Computed values

DFT (r2SCAN) gives an O vacancy near the interface of amorphous Al2O3 on amorphous InGaZn4O7 (0.2 Å into the amorphous Al2O3 from interface 1) (remark: one site in one model; shallow levels aren't counted; a nearby site is lower; a lower state of another sort isn't counted; a lower structure may be missing) a charge state stable throughout the band gap of amorphous InGaZn4O7 of 2 e. optB88-vdW//r²SCAN+rVV10 predicts that the reaction [C2H3O2]* + MoCl5 → Cl* + [C2H3O2]MoCl4* at a full inhibitor layer of acetic acid (bound by AcOH → C2H3O2* + ½ H2; 7.6 per nm²), less one molecule per cell, on bare ruthenium(0001) (simulation cell cross-section 1.57 nm²) (remark: not checked against measurements) has an energy of the adsorbed products relative to the separated reactants of -2.03 eV. LAK on r²SCAN geometries predicts that an O atom (bonded to 1 In and 3 Zn; 3.06 Å from the defect) (the lower in coupling of 2 such) at an O vacancy (charge +2; the missing O was bonded to 1 In and 3 Zn; nearest metals In at 2.1 Å, Zn at 2.3 Å, Zn at 2.7 Å, Zn at 3.1 Å and Zn at 3.2 Å) in amorphous InZnO_x (In/Zn = 1/3) (remark: such values missed their lab check; a learned potential made the glass) has a ¹⁷O quadrupole coupling C_Q (eQV_zz/h) of -2.16 MHz. HSE06 ΔSCF on r²SCAN geometries predicts that a Ga atom (with a share of the trapped electrons; neighbours O at 1.86, 1.89 and 1.90 Å; nearest metal In at 2.69 Å; 1.5 Å from the defect) at an O vacancy (charge 0; the missing O was bonded to 1 In, 1 Ga and 1 Zn; nearest metals Ga at 1.5 Å, In at 1.7 Å, Zn at 2.3 Å, In at 3.2 Å and Zn at 3.4 Å) in a-InGaZnO (In:Ga:Zn = 4:2:3) (remark: not checked against measurements; a learned potential made the glass) has a Ga 2p XPS binding energy shift vs. the mean over Ga atoms in the defect-free film of -0.07 eV. detailed balance with unit sticking on rev-vdW-DF2 gives SiCl3OCH3 adsorbed on the Si-terminated TaSi2(10-12) surface (remark: this method missed its lab check on binding energies) a log10 k_des (s⁻¹) at 200 °C of 12.1, a log10 k_des (s⁻¹) at 300 °C of 12.9 and a log10 k_des (s⁻¹) at 400 °C of 13.4. DFT (r2SCAN) gives Ir in an interstitial position in monoclinic HfO2 (defect charge of -1) (remark: such values missed their lab check, which had only other elements; the frozen core may make Hf's shifts 10 to 20% too large) a defect-induced change in the 4f binding energy of one hafnium atom 4.6 Å from the center of the defect (initial-state model, relative to the perfect crystal) of -0.35 eV and a defect-induced change in the 4f binding energy of one hafnium atom 4.8 Å from the center of the defect (initial-state model, relative to the perfect crystal) of -0.39 eV. RPBE gives gold cluster containing 2 atoms, supported on aluminum(111) (no reaction with the surface) (remark: the same calculation in r2SCAN+rVV10 missed its lab check) an energy of the heaped or upright form less the flat-lying form of 1.19 eV. hybrid DFT (HSE06) gives an Ag atom occupying an Al lattice site in alpha-Al2O3 (R-3c) a d_min(Ag–O), q = -1 of 2.01 Å, a Δr(Ag) from the lattice site, q = -1 of 0.17 Å, a d_min(Ag–O), q = -2 of 2.06 Å and a Δr(Ag) from the lattice site, q = -2 of 0.52 Å.